DFT results

| formula | symmetry | system | theory | remark | result |
|---|---|---|---|---|---|
| Cr–Sn pair (neutral atoms, isolated) | - | lowest electronic state found, positive if the Sn end is positive | scalar-relativistic r2SCAN | - | dipole moment at a separation of 2.2 Å -2.74 D; dipole moment at a separation of 2.4 Å -2.53 D |
| gas-phase dissociation Rh(MeCp)(CO)2 → Rh(MeCp)(CO) + CO | - | - | PBE0-D3(BJ)//ωB97X-D3(BJ) | not checked against measurements; a ground state's spin is unsure | 0 K bond dissociation energy 2.40 eV |
| Kr–Kr pair (neutral atoms, isolated) | - | lowest electronic state found, head-on collision, by centre-of-mass energy | scalar-relativistic ωB97M-V | the same calculation in r2SCAN missed its lab check on noble gases' repulsion below 80 eV | turning-point distance for a collision energy of 1000 eV 0.624 Å; turning-point distance for a collision energy of 3000 eV 0.439 Å |
| gas-phase dissociative ionization e⁻ + SiH(NHtBu) → Si(NHtBu) + H⁺ + 2 e⁻ | - | - | CCSD(T)//ωB97X-D3(BJ) | not checked against measurements | thermochemical threshold E_th(0 K) 16.82 eV |
| polar orthorhombic (Pca21) HfO2 with Ti on 6.25% of the cation sites | - | clamped to the polar phase's (111) plane at 0% biaxial strain, in its own lowest orientation, one quasi-random Hf30Ti2O64 cell | DFT (PBEsol) | not checked against measurements | smallest pseudocubic lattice constant 4.996 Å; middle pseudocubic lattice parameter 5.025 Å; longest pseudocubic axis 5.221 Å |
| NH2/NH-terminated amorphous Si3N4 (4.3 NH2/nm², 4.3 NH/nm²) | - | reaction N-H* + Hf(OtBu)4 → N-Hf(OtBu)3* + tBuOH (Hf(OtBu)4 = tetrakis(tert-butoxo)hafnium) at a full inhibitor layer of acetylacetone (enol) (bound by Hacac + NH2* → C5H7O2* + NH3; 3.4 per nm²), less one molecule per cell,, 1.16 nm² cell, gas at 10 Pa | transition-state theory on optB88-vdW//r2SCAN+rVV10 | not checked against measurements; a higher saddle may lie on the way; crowded by its periodic images; its edge-sharing tetrahedra may be unusually reactive; one patch of a glass that a learned potential made; the slab has a lower form; with estimated vibrations | log10 of the net turnover frequency in s⁻¹ at 150 °C, neglecting competing reactions -33.9; log10 of the net turnover frequency in s⁻¹ at 250 °C, neglecting competing reactions -28.1; log10 of the net turnover frequency in s⁻¹ at 350 °C, neglecting competing reactions -24.7 |
| bare (111) face of Al | - | recoil ejection of Al from the surface, kick along the outward normal to the Al atom, which has 9 Al-Al bonds to the surface and is outermost, 0.83 nm² cell at 0 K, one trajectory after a recoil of 4.55 eV | r2SCAN molecular dynamics | - | outward normal displacement of Al at t = 81.32 fs 3.55 Å; outward normal displacement of Al at t = 102.86 fs 4.08 Å |
| amorphous InGaZnO4 with a low mass density of 5.24 g cm⁻³ | - | Ga atom (bonded to 4 O at 1.82 to 1.85 Å), defect-free, quenched sample 1 | HSE06 on r2SCAN geometries | such values missed their lab check; a learned potential made the glass | quadrupole interaction constant C_Q of the ⁷¹Ga nucleus 12.4 MHz |
| Si(100)(2×1)-Cl, one Cl atop each dimer atom | - | etch step Cl2(g) → Cl (held as an anion, near the surface but with no covalent bond to it) + Cl (on the site's own Si and its neighbour Si), with the surface's Si-Si (the named bond) parted (the first reaction of Cl2 near the Si-Si dimer bond of (*Ge)(*Si)(*SiCl)SiCl; Ge in place of one of the site's Si neighbours), 1.18 nm² cell | r2SCAN+rVV10 | this method missed its lab check on barriers; another bond may react more easily | activation energy E_a, referenced to the adsorbed state 0.63 eV; E_TS relative to the separated reactants 0.45 eV; barrier height for the reverse reaction 0.71 eV; overall barrier height, max(E_j − E_i) for state j after state i 0.63 eV |
| near-interfacial H_i defect in an a-HfO2/a-InGaZnO4 stack | - | 1.7 Å into the amorphous HfO2 from interface 1, bonded to 1 O at charge +1, bonded to 1 O at charge -1, Fermi level at the VBM of amorphous InGaZnO4, against H2 molecules | HISS | one site in one model; not checked against measurements | formation energy of the +1 charge state -4.72 eV |
| Si dangling bond (backed by two Si and one Ge) with added OH near the interface of HfO2/SiO2 on Si0.75Ge0.25(001) strained to Si | - | 0.5 Å into the Si0.75Ge0.25 from interface 1, the upper (001) face of Si0.75Ge0.25 against SiO2 | r2SCAN meta-GGA | one site in one model; shallow levels aren't counted; a lower structure may be missing | stable charge state for E_F from E_V to E_C in Si0.75Ge0.25 0.00 e |
| gallium mononitride (GaN) | - | V_Ga-Si_Ga, charge +1, spin 3/2, about C1 symmetry, nucleus: N with 3 Ga at 1.92 to 1.94 Å, 3.6 Å from the atom with the most spin, mean of 2 alike | HSE06 hybrid DFT | a state with opposed spins is lower; the ground state is unsure | ¹⁴N A-tensor eigenvalue of smallest magnitude -1.21 MHz; ¹⁴N HFC principal value A_ii (second largest in magnitude) -1.27 MHz; A(¹⁴N) principal value (largest in magnitude) 37.7 MHz; core contribution to A_iso(¹⁴N) -13.2 MHz |
| unmodified tungsten (110) | - | ordered monolayer of the alcohol C12H26O (R-OH → RO* + ½ H2, R = dodecyl), 4.04 molecules per nm², 2 per cell | rev-vdW-DF2 | - | count of tail torsion angles in the gauche state 0 per cell; average number of molecule–surface bonds 3 per molecule; mean bond length between adsorbate O and surface W 2.21 Å |
| H–Zn pair (neutral atoms, isolated) | - | lowest electronic state found, relative to the separate atoms | scalar-relativistic PBE0 | not checked against measurements | pair potential V(r) at r = 1.2 Å 0.453 eV; pair potential V(r) at r = 1.3 Å -0.329 eV; pair potential V(r) at r = 1.4 Å -0.758 eV |
| bare Ru(0001) slab | - | reaction Ru(dmbd)(CO)3 → Ru(dmbd)(CO)2* + CO* (Ru(dmbd)(CO)3 = tricarbonyl(2,3-dimethylbutadiene)ruthenium) at a full inhibitor layer of butanal (bound by butanal → C4H7O* + ½ H2; 3.8 per nm²), 1.57 nm² cell | optB88-vdW//r2SCAN+rVV10 | not checked against measurements; the inhibitors move aside, over an unknown barrier | final-state energy with products adsorbed, relative to reactants at infinite separation -0.90 eV |
| adsorbed Al(CH2CHCH2)(N(CH3)2)2 on IrAl(110) (Al/Ir termination) | - | - | rev-vdW-DF2 | - | d_Al–N of the adsorbed species 1.99 Å; d_C–N of the adsorbed species 1.48 Å |
| monoclinic zirconium(IV) oxide | P2_1/c | Fe_Zr, charge 0, spin 2, about C1 symmetry, nucleus: O with 1 Fe at 1.88 Å and 2 Zr at 2.10 Å, 1.88 Å from the atom with the most spin | PBEsol on HSE06 geometries | the ground state is unsure | isotropic hyperfine parameter a for ¹⁷O -4.04 MHz; b(¹⁷O) in A∥ = a + 2b 1.94 MHz; ¹⁷O quadrupole coupling constant -4.45 MHz; net spin within the atom's Voronoi cell 0.062 electrons |
| O vacancy near the amorphous HfO2/amorphous InGaZn4O7 interface | - | 0.2 Å into the amorphous HfO2 from interface 1, total charge 0, reaction: the O vacancy + H2 → 2 H on its cations | r2SCAN+rVV10 | one path at one site in one model; not checked against measurements | reaction energy ΔE_r (E_FS − E_IS) -1.50 eV |
| dissociative electron capture by gaseous GeFI3 to give GeI3 + F⁻ | - | - | ωB97M-V//ωB97X-D3(BJ) | not checked against measurements | thermochemical threshold E_th(0 K) 1.44 eV |
| the gas-phase reaction RuO → Ru + O | - | - | r2SCAN-D4//PBE0-D3(BJ) | not checked against measurements; spin-orbit coupling is treated only roughly | DH_298 (bond dissociation enthalpy) 504.1 kJ mol⁻¹ |
| c-boron monophosphide | - | Ti_i | G₀W₀@r2SCAN + r2SCAN relaxation energies | a lower state may be missing; less sure for a partly filled d or f shell; not converged with the cell's size; not checked against measurements | E(0/−1) - E_VBM 1.77 eV |
| HfCp2Cl2 adsorbed on bare β-Mo2N(001) | - | coverage 0.69 per nm², intact | vdW-DF2 | the same calculation in r2SCAN+rVV10 missed its lab check; the surface is metastable, as it has a lower form; at best metastable, as a reacted form is lower in r2SCAN+rVV10 | binding energy to the surface (negative if bound) -0.92 eV |
| trifluoroacetylacetone (enol) adsorbed on amorphous HfO2 with 6.7 OH per nm² | - | coverage 0.84 per nm², intact | RPBE-D3//r2SCAN+rVV10 | not checked against measurements; one small patch, and a learned potential made the glass; at best metastable, as a reacted form is lower in r2SCAN+rVV10 | binding energy to the surface (negative if bound) -1.03 eV |
| scission of surface-bound SiICH2CHCH2 into surface-bound CH2CHCH2 and SiI on the Ni/Si termination of NiSi(111) | - | - | optB88-vdW//rev-vdW-DF2 | the same calculation in rev-vdW-DF2 missed its lab check; the surface itself rearranges | E_a from the adsorbed reactant 0.91 eV |